compound  system  functional  remark  net Bader charge of the reacting Cu atom at the TS [e]  net Bader charge of the reacting Hf atom at the TS [e]  net Bader charge of the reacting N atom at the TS [e]
bare Cu(111) surface  reaction Hf(NMe2)4 → Hf(NMe2)3* + NMe2* (Hf(NMe2)4 = tetrakis(dimethylamido)hafnium) at a full inhibitor layer of pivalic acid (bound by tBuCOOH → C5H9O2* + ½ H2; 3.4 per nm²), 1.48 nm² surface unit cell  r2SCAN+rVV10  an unconfirmed saddle; the inhibitors move aside, over an unknown barrier  0.22  2.35  -1.11